Q: What does PBEsol give for the (11-20) surface of PdCo2NiGe2 (P3m1) (8.0 Å film)?
A: The electron work function is 4.85 eV.

Q: What does r²SCAN+D3(BJ)-ATM give for the (110) surface plane of Mo4 V5 (I4/mmm) (19.3 Å slab)?
A: The electron work function is 4.75 eV.

Q: What does r²SCAN+rVV10 give for the (001) surface plane of γ-LiFeO2 (I4_1/amd) (6.1 Å slab)?
A: The electron work function is 4.54 eV.

Q: What does r²SCAN give for the (110) surface of PdNi2Zn3 (P4/mmm) (3.9 Å film)?
A: The electron work function is 4.54 eV.

Task: estimate the r²SCAN result for the (100) surface plane of Fe1 Ni2 Pt1 (I-4m2) (3.6 Å slab).
Answer: electron work function 4.86 eV

Q: What does r²SCAN+D3(BJ) give for a sheet of Al1 B7 N4 P4 (Cm) (1 monolayer) (remark: doubtful: the k-mesh, or the interpolation on it, may be too coarse)?
A: The electron work function is 5.21 eV.

Task: estimate the LDA result for the (11-20) surface plane of Mo2 V3 (R-3m) (6.3 Å slab).
Answer: electron work function 4.54 eV

Q: What does r²SCAN give for the (110) surface plane of N5 Nb1 Y4 (I4) (15.8 Å slab)?
A: The electron work function is 2.43 eV.

Task: estimate the PBEsol result for the (110) surface plane of Au5 Cu4 Mg1 (P4/mmm) (9.0 Å slab).
Answer: electron work function 4.85 eV

Task: estimate the rVV10 result for the (100) surface plane of Pd1 Ta1 (P4/nmm) (4.9 Å slab).
Answer: electron work function 4.46 eV

Q: What does LDA give for the (11-20) surface of Nb2CuCS2 (P3m1) (6.6 Å film)?
A: The electron work function is 4.63 eV.

Task: estimate the r²SCAN+SOC result for the (110) surface plane of Al1 Mo1 Ti2 (P4/mmm) (6.8 Å slab).
Answer: electron work function 4.58 eV

Task: estimate the vdW-DF result for the (100) surface of TiBi4 (P4/mcc) (13.9 Å film).
Answer: electron work function 4.31 eV

Q: What does PBEsol give for the (010) surface plane of Co1 Pt1 W1 (Imm2) (9.2 Å slab)?
A: The electron work function is 4.88 eV.

Task: estimate the PBEsol result for the (001) surface plane of Fe3 Si4 (C2/m) (13.3 Å slab).
Answer: electron work function 4.35 eV

Q: What does r²SCAN give for the (110) surface plane of Heusler V3Al (8.5 Å slab)?
A: The electron work function is 4.69 eV.

Task: estimate the r²SCAN result for the (001) surface of NiFe2Se4 (C2/m) (5.2 Å film) (remark: doubtful).
Answer: electron work function 5.29 eV

Q: What does PBEsol give for a sheet of MgZnBi (remark: doubtful)?
A: The electron work function is 3.93 eV.

Task: estimate the r²SCAN result for the (100) surface plane of Ge3 La1 Pt1 (P2/m) (12.7 Å slab).
Answer: electron work function 4.14 eV

Q: What does HSE06 give for the (100) surface of Y3PSb2 (I4/mmm) (8.4 Å film)?
A: The electron work function is 3.77 eV.

Q: What does LDA give for the (010) surface plane of C1 Ge4 Si5 (Cm) (7.5 Å slab)?
A: The electron work function is 4.64 eV.

Q: What does r²SCAN give for the (101) surface of Cr8Rh (I4/mmm) (5.4 Å film)?
A: The electron work function is 4.16 eV.

Task: estimate the PBEsol result for the (0001) surface plane of Mo4 Ta3 (R-3m) (19.5 Å slab).
Answer: electron work function 4.04 eV

Task: estimate the r²SCAN result for the (100) surface plane of Ge1 Hf1 Te1 (P4/nmm) (9.6 Å slab).
Answer: electron work function 4.46 eV